First-principles data

crystal & symmetry & functional & remark & ΔE_f [eV/atom] \\
\hline
NaMg₂Zn₂Bi₃ & R3̄m & PET-MAD-S 1.6 (machine-learned potential) & - & -0.2 \\
WMo₃S₄Te₄ & P6̄m2 & HSE06+D3(BJ) & doubtful: it includes the strain energy of another functional's geometry & -0.6 \\
MgAgAlSe₃ & Cm & DFT-PBEsol & - & -0.8 \\
TaVSn₂Se₈ & P1̄ & DFT-r2SCAN & doubtful: it includes the strain energy of another functional's geometry & -0.6 \\
Sr₂Ir & Fm3̄m & DFT (LDA) & - & -0.1 \\
Au₅Cu₃ & P4/mmm & DFT-r2SCAN & - & 0.0 \\
Ag3SCl2 & Immm & vdW-DF-cx & - & -0.4 \\
ZnSiPSb & Cc & DFT-HSE06 & - & -0.2 \\
PbCd2SeTe2 & P3m1 & DFT-PBEsol & - & -0.3 \\
UPd2Ge2 & I4/mmm & rVV10 & not the ground state & -0.4 \\
Ti4InSiC2 & P-6m2 & DFT (LDA) & - & -0.8 \\
Nb₂Si₃C₅ & I4̄m2 & MACE-MPA-0 (machine-learned potential) & - & -0.1 \\